DFT results

r²SCAN gives C on O's site next to S on O's site in α-quartz SiO2 (P3221) (charge +1, C1 symmetry, local vibrational mode: the only one, in a phonon gap) a share of the mode's kinetic energy (on the defect's C) of 0.78, a share of the mode's kinetic energy (on a Si 1.86 Å from the defect's C, the higher in share of 2 such) of 0.09, a share of the mode's kinetic energy (on a Si 1.86 Å from the defect's C, the lower in share of 2 such) of 0.06 and an angle of the motion from the c axis (for the defect's C) of 51 degrees.
r²SCAN predicts that an interstitial F atom paired with antisite Si on the C sublattice (F_{i}–Si_{C}) in 4H-SiC (P63mc) (4H polytype, charge +1, Cs symmetry, local vibrational mode: the 2nd highest of 2, in a phonon gap) has a share of the mode's kinetic energy (on the defect's Si) of 0.29, a share of the mode's kinetic energy (on a Si 2.16 Å from the defect's Si) of 0.15, a share of the mode's kinetic energy (on a nearby C) of 0.15, a share of the mode's kinetic energy (on a Si 2.11 Å from the defect's Si, the higher in share of 2 such) of 0.07, a share of the mode's kinetic energy (on the defect's F) of 0.06 and a share of the mode's kinetic energy (on a Si 2.11 Å from the defect's Si, the lower in share of 2 such) of 0.05.
r²SCAN predicts that interstitial C in beta-Ga2O3 (C2/m) (charge +2, C1 symmetry, local vibrational mode: the 3rd highest of 3) (remark: may lie within the host's longitudinal optical band) has a share of the mode's kinetic energy (on an O 1.31 Å from the defect's C) of 0.32, a share of the mode's kinetic energy (on an O 1.26 Å from the defect's C) of 0.31, a share of the mode's kinetic energy (on the defect's C) of 0.16 and a share of the mode's kinetic energy (on a nearby O) of 0.08.
r²SCAN predicts that interstitial H next to interstitial O in alpha-Al2O3 (R-3c) (charge -1, C1 symmetry, local vibrational mode: the 5th highest of 5) (remark: may lie within the host's longitudinal optical band) has a share of the mode's kinetic energy (on an O 0.99 Å from the defect's H) of 0.17, a share of the mode's kinetic energy (on the defect's O) of 0.16, a share of the mode's kinetic energy (on an O 2.14 Å from the defect's O) of 0.12, a share of the mode's kinetic energy (on a nearby O) of 0.09, a share of the mode's kinetic energy (on the defect's H) of 0.06 and a share of the mode's kinetic energy (on an O 2.23 Å from the defect's O) of 0.03.
r²SCAN gives the N vacancy paired with a Mg dopant on a Si site (VN–MgSi) in beta-Si3N4 (P63/m) (charge -1, Cs symmetry, local vibrational mode: the 2nd highest of 2, mostly of atoms other than the defect's Mg) (remark: may lie within the host's longitudinal optical band) a share of the mode's kinetic energy (on an N 1.94 Å from the defect's Mg, the higher in share of 2 such) of 0.41, a share of the mode's kinetic energy (on an N 1.94 Å from the defect's Mg, the lower in share of 2 such) of 0.29 and a share of the mode's kinetic energy (on an N 1.96 Å from the defect's Mg) of 0.02.
r²SCAN predicts that a Ta dopant on a Hf site paired with a C dopant on an O site (TaHf–CO) in m-HfO2 (charge +3, at a 3-fold site of O, C1 symmetry, local vibrational mode: the only one, mainly a stretch of Ta-C) (remark: the structure may be metastable in r2SCAN) has a share of the mode's kinetic energy (on the defect's C) of 0.87, a share of the mode's kinetic energy (on an O 1.51 Å from the defect's C) of 0.04 and a share of the mode's kinetic energy (on an O 1.52 Å from the defect's C) of 0.03.
r²SCAN gives interstitial H in zinc-blende SiGe (F-43m) (an ordered alloy, charge +1, C3v symmetry, local vibrational mode: the 2nd highest of 3, mostly of atoms other than the defect's H, in a phonon gap) a share of the mode's kinetic energy (on a Si 1.56 Å from the defect's H) of 0.66, a share of the mode's kinetic energy (on a Ge 1.67 Å from the defect's H) of 0.09, a share of the mode's kinetic energy (on the defect's H) of 0.04 and a share of the mode's kinetic energy (on a nearby Si) of 0.02.
r²SCAN predicts that C on Si's site next to interstitial Cr in diamond cubic Si (Fd-3m) (charge 0, Cs symmetry, local vibrational mode: the 2nd highest of 2 found about its light atoms) (remark: further local modes may be missing) has a share of the mode's kinetic energy (on the defect's C) of 0.77, a share of the mode's kinetic energy (on a Si 1.95 Å from the defect's C, the higher in share of 2 such) of 0.11, a share of the mode's kinetic energy (on a Si 1.95 Å from the defect's C, the lower in share of 2 such) of 0.10 and an angle of the motion from a ⟨110⟩ direction (for the defect's C) of 0 degrees.